Computed values

La8YIn2 (space group Immm); r2SCAN; d(log moment)/d(log volume): 7.46; hydrostatic bulk modulus: 31.3 GPa